We ran r²SCAN+rVV10 on tetragonal Bi2OS2 [P4/nmm] and found that its interlayer sliding barrier is 14.71 meV/Å² and its energy barrier for interlayer sliding at the more resistant gap if two exist is 14.71 meV/Å².

We ran r²SCAN+rVV10 on ScAsO3 [P6322] and found that its interlayer sliding barrier is 2.40 meV/Å² and its energy barrier for interlayer sliding at the more resistant gap if two exist is 2.40 meV/Å².

We ran r²SCAN+D4 on trigonal Ga2SbSe [P-3m1] and found that its interlayer sliding barrier is 1.84 meV/Å² and its energy barrier for interlayer sliding at the more resistant gap if two exist is 1.84 meV/Å².

We ran rev-vdW-DF2 on trigonal TeS2 (tellurium disulfide) [P-3m1] and found that its interlayer sliding barrier is 2.64 meV/Å² and its energy barrier for interlayer sliding at the more resistant gap if two exist is 2.64 meV/Å².